DFT results

[r2SCAN] Ru self-diffusion along the coincidence interface of Ru(0001) with Si-terminated 3C-SiC(111), matched at 4:3 surface cells, rotated by 30°, SiC strained by 1.4% and 1.4% (remark: this method missed its lab check; an idealized interface): migration barrier of the Ru vacancy (along [2-1-10]) = 1.63 eV, migration barrier of the Ru vacancy (along [01-10]) = 1.63 eV, migration barrier of the Ru self-interstitial (along [2-1-10]) = 1.13 eV, migration barrier of the Ru self-interstitial (along [01-10]) = 1.13 eV
[RPBE] self-diffusion in bulk Ru (remark: the same calculation in r2SCAN missed its lab check): migration barrier of the Ru vacancy = 2.19 eV, migration barrier of the Ru self-interstitial = 0.00 eV